First-principles data

| crystal | case | functional | remark | length of the breaking Rh-Cl bond in the transition state [Å] | dTS(Cl-H), forming bond [Å] | abs(ν_imag) at the TS, rigid slab [cm^-1] | Bader charge on the adsorbate in the transition state (net) [e] | ZPE correction to Ea,fwd [eV] |
|---|---|---|---|---|---|---|---|---|
| the reaction RhCl3* + H* → RhCl2* + HCl* on Si-terminated MnP-type RhSi(011) (axes b < a < c) precovered with 15.2 H per nm² | 1.58 nm² cell | rev-vdW-DF2 | the barrier may be too low, as DFT didn't follow the whole path; a lower path may have been missed | 3.16 | 1.53 | 495 | -1.11 | -0.11 |